Computed values

optB88-vdW//r2SCAN+rVV10 predicts that tetrakis(dimethylamido)hafnium adsorbed on a full inhibitor layer of aniline (bound by aniline + OH* → C6H6N* + H2O; 4.6 per nm²) on monoclinic HfO2(-111) hydroxylated to 2.3 OH/nm² at terminal sites and 2.3 OH/nm² at bridging sites (1.31 nm² cell) (remark: not checked against measurements) has a non-dissociative adsorption energy (negative if bound) of -0.86 eV.

transition-state theory on optB88-vdW//r2SCAN+rVV10 gives bis(ethylcyclopentadienyl)ruthenium adsorbed on a full inhibitor layer of imidazole (bound by imidazole → C3H3N2* + ½ H2; 3.9 per nm²), less one molecule per cell, on clean TiN (100) facet (1.78 nm² cell) (remark: not checked against measurements; the inhibitors move aside, over an unknown barrier; with estimated vibrations) an Arrhenius activation energy Ea,des for desorption of the intact molecule, T = 250 °C of 1.68 eV, a log10(k_des/s⁻¹) for molecular desorption at 150 °C of -2.2, a log10(k_des/s⁻¹) for molecular desorption at 250 °C of 1.7 and a log10(k_des/s⁻¹) for molecular desorption at 350 °C of 4.2.